orthorhombic Pd3Sc2 (space group Cmcm) / r²SCAN / unscreened intraband plasma energy 4.53 eV / smallest eigenvalue of the unscreened plasma frequency tensor 4.20 eV / lowest plasmon energy ħω_pl 10.30 eV / −ε′/ε″ (633 nm) 0.06 / solar absorptivity of the opaque material 44 % / luminous transmittance of a 10 nm thick film 45 %
triclinic Ag2GaMg4Zn2 (space group P-1) / r²SCAN / unscreened intraband plasma energy 5.38 eV / smallest eigenvalue of the unscreened plasma frequency tensor 4.42 eV / lowest plasmon energy ħω_pl 10.86 eV / −ε′/ε″ (633 nm) 0.95 / solar absorptivity of the opaque material 23 % / luminous transmittance of a 10 nm thick film 15 %
cubic Ca6Mg2O (space group Fm-3m) / r²SCAN / unscreened intraband plasma energy 3.09 eV / lowest plasmon energy ħω_pl 8.27 eV / −ε′/ε″ (633 nm) 0.76 / solar absorptivity of the opaque material 36 % / luminous transmittance of a 10 nm thick film 48 % / absorptive part ε2 of the interband dielectric function averaged from 800 to 2500 nm 21
CrCo5Ga4 (space group P4/mmm) / r²SCAN / unscreened intraband plasma energy 3.30 eV / smallest eigenvalue of the unscreened plasma frequency tensor 2.48 eV / lowest plasmon energy ħω_pl 18.04 eV / solar absorptivity of the opaque material 47 % / luminous transmittance of a 10 nm thick film 25 % / width of the hyperbolic frequency range 0.00 eV
monoclinic V5Zn (space group C2/m) / r²SCAN / unscreened intraband plasma energy 3.78 eV / smallest eigenvalue of the unscreened plasma frequency tensor 2.86 eV / lowest plasmon energy ħω_pl 16.55 eV / −ε′/ε″ (633 nm) 0.09 / solar absorptivity of the opaque material 37 % / luminous transmittance of a 10 nm thick film 19 %
Sc2NiZn (space group P4/mmm) / r²SCAN / unscreened intraband plasma energy 4.94 eV / smallest eigenvalue of the unscreened plasma frequency tensor 4.77 eV / lowest plasmon energy ħω_pl 13.61 eV / solar absorptivity of the opaque material 44 % / luminous transmittance of a 10 nm thick film 37 % / width of the hyperbolic frequency range 0.00 eV
rhombohedral CaLaSeTe (space group R3m) / r²SCAN+rVV10 / unscreened intraband plasma energy 3.48 eV / smallest eigenvalue of the unscreened plasma frequency tensor 3.03 eV / lowest plasmon energy ħω_pl 1.46 eV / width of the transparent region above the plasmon frequency 0.00 eV / solar absorptivity of the opaque material 66 % / luminous transmittance of a 10 nm thick film 80 %
orthorhombic elemental phosphorus (P) (space group Imma) / r²SCAN / unscreened intraband plasma energy 4.18 eV / smallest eigenvalue of the unscreened plasma frequency tensor 2.11 eV / solar absorptivity of the opaque material 38 % / luminous transmittance of a 10 nm thick film 14 % / width of the hyperbolic frequency range 0.32 eV / absorptive part ε2 of the interband dielectric function averaged from 800 to 2500 nm 43
rhombohedral AlBLa2Pd6 (space group R-3m) / r²SCAN / unscreened intraband plasma energy 2.90 eV / smallest eigenvalue of the unscreened plasma frequency tensor 2.72 eV / lowest plasmon energy ħω_pl 9.34 eV / solar absorptivity of the opaque material 46 % / luminous transmittance of a 10 nm thick film 28 % / width of the hyperbolic frequency range 0.00 eV
rhombohedral BLaPd6 (space group R-3m) / r²SCAN / unscreened intraband plasma energy 3.32 eV / smallest eigenvalue of the unscreened plasma frequency tensor 2.82 eV / lowest plasmon energy ħω_pl 8.88 eV / −ε′/ε″ (633 nm) 0.03 / solar absorptivity of the opaque material 46 % / luminous transmittance of a 10 nm thick film 30 %
hexagonal AlBi2Ti6 (space group P-62m) / r²SCAN / unscreened intraband plasma energy 1.24 eV / smallest eigenvalue of the unscreened plasma frequency tensor 0.78 eV / lowest plasmon energy ħω_pl 16.94 eV / solar absorptivity of the opaque material 46 % / luminous transmittance of a 10 nm thick film 27 % / width of the hyperbolic frequency range 0.00 eV
MgPd2Zn2 (space group P4/mbm) / r²SCAN / unscreened intraband plasma energy 6.47 eV / smallest eigenvalue of the unscreened plasma frequency tensor 5.88 eV / lowest plasmon energy ħω_pl 10.30 eV / −ε′/ε″ (633 nm) 0.59 / solar absorptivity of the opaque material 32 % / luminous transmittance of a 10 nm thick film 31 %
delta-Al3Pd2 / r²SCAN / unscreened intraband plasma energy 5.91 eV / smallest eigenvalue of the unscreened plasma frequency tensor 5.05 eV / lowest plasmon energy ħω_pl 16.89 eV / −ε′/ε″ (633 nm) 0.06 / solar absorptivity of the opaque material 43 % / luminous transmittance of a 10 nm thick film 32 %
V2MoRu (space group Fm-3m) / r²SCAN / unscreened intraband plasma energy 3.94 eV / lowest plasmon energy ħω_pl 11.12 eV / solar absorptivity of the opaque material 33 % / luminous transmittance of a 10 nm thick film 10 % / absorptive part ε2 of the interband dielectric function averaged from 800 to 2500 nm 85
trigonal AgAu2Ga2Sr (space group P-3m1) / r²SCAN / unscreened intraband plasma energy 6.07 eV / smallest eigenvalue of the unscreened plasma frequency tensor 3.12 eV / lowest plasmon energy ħω_pl 11.33 eV / −ε′/ε″ (633 nm) 0.30 / solar absorptivity of the opaque material 35 % / luminous transmittance of a 10 nm thick film 27 %
tetragonal GaSi3W2 (space group P4mm) / r²SCAN / unscreened intraband plasma energy 3.65 eV / smallest eigenvalue of the unscreened plasma frequency tensor 2.30 eV / lowest plasmon energy ħω_pl 21.13 eV / solar absorptivity of the opaque material 55 % / luminous transmittance of a 10 nm thick film 28 % / width of the hyperbolic frequency range 0.00 eV
monoclinic AuPd4Sb (space group C2/m) / r²SCAN / unscreened intraband plasma energy 5.26 eV / smallest eigenvalue of the unscreened plasma frequency tensor 4.27 eV / −ε′/ε″ (633 nm) 0.53 / solar absorptivity of the opaque material 34 % / luminous transmittance of a 10 nm thick film 29 % / width of the hyperbolic frequency range 0.00 eV
orthorhombic CaMg7Ni5 (space group Imm2) / r²SCAN / unscreened intraband plasma energy 3.92 eV / smallest eigenvalue of the unscreened plasma frequency tensor 3.16 eV / lowest plasmon energy ħω_pl 11.96 eV / −ε′/ε″ (633 nm) 0.47 / solar absorptivity of the opaque material 34 % / luminous transmittance of a 10 nm thick film 29 %
EuRh6Si4 (space group P-6m2) / r²SCAN / unscreened intraband plasma energy 3.04 eV / smallest eigenvalue of the unscreened plasma frequency tensor 2.95 eV / lowest plasmon energy ħω_pl 18.51 eV / solar absorptivity of the opaque material 45 % / luminous transmittance of a 10 nm thick film 21 % / width of the hyperbolic frequency range 0.00 eV
tetragonal GaInSn2 (space group P4/mmm) / r²SCAN / unscreened intraband plasma energy 10.00 eV / smallest eigenvalue of the unscreened plasma frequency tensor 9.36 eV / lowest plasmon energy ħω_pl 12.61 eV / −ε′/ε″ (633 nm) 1.6 / solar absorptivity of the opaque material 12 % / luminous transmittance of a 10 nm thick film 11 %
WMoCr (space group P3m1) / r²SCAN / unscreened intraband plasma energy 5.95 eV / smallest eigenvalue of the unscreened plasma frequency tensor 5.87 eV / lowest plasmon energy ħω_pl 11.73 eV / solar absorptivity of the opaque material 37 % / luminous transmittance of a 10 nm thick film 13 % / width of the hyperbolic frequency range 0.00 eV
trigonal CaIn3La2 (space group P-3m1) / r²SCAN / unscreened intraband plasma energy 3.21 eV / smallest eigenvalue of the unscreened plasma frequency tensor 3.16 eV / lowest plasmon energy ħω_pl 10.20 eV / −ε′/ε″ (633 nm) 0.18 / solar absorptivity of the opaque material 39 % / luminous transmittance of a 10 nm thick film 21 %
hexagonal Ag6AuPd (space group P-6m2) / r²SCAN / unscreened intraband plasma energy 6.91 eV / smallest eigenvalue of the unscreened plasma frequency tensor 6.58 eV / −ε′/ε″ (633 nm) 1.6 / solar absorptivity of the opaque material 21 % / luminous transmittance of a 10 nm thick film 43 % / width of the hyperbolic frequency range 0.00 eV
orthorhombic CuScSn2 (space group Cmcm) / r²SCAN / unscreened intraband plasma energy 3.86 eV / smallest eigenvalue of the unscreened plasma frequency tensor 2.76 eV / lowest plasmon energy ħω_pl 13.65 eV / −ε′/ε″ (633 nm) 0.13 / solar absorptivity of the opaque material 37 % / luminous transmittance of a 10 nm thick film 19 %